First-principles data

| compound | method | remark | energy of the quartet relative to the doublet [kJ/mol] |
|---|---|---|---|
| gaseous Rh(CH3CH2O)F5 | PW6B95-D3(BJ)//ωB97X-D3(BJ) | spin-contaminated; a ground state's spin is unsure; a species has a lower, rearranged form | -2.2 |
| gaseous Co(NH2NH)(EtCp) | ωB97M-V//ωB97X-D3(BJ) | - | 16.7 |